First-principles data

a-In–Ga–Zn–O with cation ratio In:Ga:Zn = 2:1:3, Ga atom (bonded to 5 O at 1.91 to 2.10 Å), non-defective cell, melt-quench realization 5
functional: r²SCAN with semicore states
remark: such values missed their lab check; a learned potential made the glass
C_Q(⁷¹Ga): 15.1 MHz

germanium dangling bond with two O back-bonds and one Ge back-bond near the GeO2/Ge(001) interface (model no. 2), 1.1 Å into the amorphous GeO2 from interface 1, total charge 0, reaction: Ge-H + H′2 → Ge-H′ + HH′
functional: HSE06 + transition-state theory with a kT/h prefactor
remark: one path at one site in one model; not checked against measurements
log10 of the forward rate constant (s⁻¹) from the ZPE-corrected barrier at 125 °C: -21.8
log10 of the forward rate constant (s⁻¹) from the ZPE-corrected barrier at 400 °C: -7.4
decadic logarithm of the ZPVE-corrected rate constant of the reverse reaction in s⁻¹ at 125 °C: -15.2
decadic logarithm of the ZPVE-corrected rate constant of the reverse reaction in s⁻¹ at 400 °C: -3.5